r2SCAN gives O₄WZr in C2/c a ΔH_f of -2.7 eV atom⁻¹.
r2SCAN+rVV10 gives FO₄Sr₂V in P2₁/c a ΔH_f of -3.4 eV atom⁻¹.
r2SCAN+rVV10 gives BiLaS₅Sn in Pmc2₁ a ΔH_f of -1.1 eV atom⁻¹.
r2SCAN+rVV10 predicts that AsO₄W in P1 has a ΔH_f of -1.9 eV atom⁻¹.
HSE06 predicts that Al₄Fe₁₆Ge₃O₃₂ in P1 has a ΔH_f of -1.9 eV atom⁻¹.
r2SCAN+rVV10 predicts that O₇Ta₂Ti in Pnma has a ΔH_f of -3.2 eV atom⁻¹.
r2SCAN+rVV10 predicts that AgO₅TiV in Cc has a ΔH_f of -2.4 eV atom⁻¹.
r2SCAN+rVV10 predicts that In4As2Se3 in P21 has a ΔH_f of -0.5 eV atom⁻¹.
r2SCAN gives Al₂Fe₂Si₃ in P4₂ a ΔH_f of -0.2 eV atom⁻¹.
r2SCAN gives Ga₃O₃Sc in C2/m a ΔH_f of -2.0 eV atom⁻¹.
r2SCAN+rVV10 predicts that SbSe₄Si in C2/c has a ΔH_f of -0.4 eV atom⁻¹.
r2SCAN+rVV10 predicts that W3SiN5 in P-3 has a ΔH_f of -0.8 eV atom⁻¹.
r2SCAN predicts that AlHfO₆V in P2₁/c has a ΔH_f of -3.1 eV atom⁻¹.
r2SCAN gives CsCl-type LiPb a ΔH_f of -0.3 eV atom⁻¹. Measurements on it find a formation enthalpy of -61.2 kJ/mol, or -0.317 eV/atom (β-brass type, 298 K).
r2SCAN gives InTi2S4 in Fd-3m a ΔH_f of -1.3 eV atom⁻¹.
r2SCAN+U predicts that FeMg₂O₃ in P2₁/m has a ΔH_f of -2.5 eV atom⁻¹.
r2SCAN predicts that C₄Nb₃W in R-3m has a ΔH_f of -0.4 eV atom⁻¹.
r2SCAN+rVV10 gives Br₃CdCl₂ in P-1 a ΔH_f of -0.6 eV atom⁻¹.
r2SCAN+rVV10 predicts that Bi2Mg9Te6 in I213 has a ΔH_f of -0.7 eV atom⁻¹.
r2SCAN+rVV10 predicts that Al₃CO₂ in P3 has a ΔH_f of -1.8 eV atom⁻¹.
r2SCAN gives GaO₂Sc in P2₁/m a ΔH_f of -2.6 eV atom⁻¹.
r2SCAN predicts that AgGe₄Mn₅ in P2₁/m has a ΔH_f of 0.0 eV atom⁻¹.
r2SCAN+rVV10 gives K2SiC23N(PF6)F6 in Pm a ΔH_f of -1.2 eV atom⁻¹.
r2SCAN+U gives CuTi2MoO6 in P-1 a ΔH_f of -2.3 eV atom⁻¹.